{"compound": "Dy(OH)2Cl", "space_group": "#11", "method": "r2SCAN+rVV10", "energy of formation [eV/atom]": -2.38}
{"compound": "YMgPt4", "space_group": "F-43m", "method": "r2SCAN", "energy of formation [eV/atom]": -0.97}
{"compound": "La(OH)2Cl", "space_group": "Pnma", "method": "r2SCAN", "energy of formation [eV/atom]": -2.32}
{"compound": "La3HfN4 (lanthanum hafnium nitride)", "space_group": "#31", "method": "r2SCAN", "energy of formation [eV/atom]": -1.58}
{"compound": "Zr3Rh4Zn intermetallic", "space_group": "#166", "method": "r2SCAN", "energy of formation [eV/atom]": -0.80}
{"compound": "BaNi4Si4 (barium nickel silicide)", "space_group": "#87", "method": "r2SCAN", "energy of formation [eV/atom]": -0.47}
{"compound": "La6AgGa5 intermetallic", "space_group": "#71", "method": "r2SCAN", "energy of formation [eV/atom]": -0.56}
{"compound": "Ce6S5Cl", "space_group": "#12", "method": "r2SCAN", "energy of formation [eV/atom]": -2.25}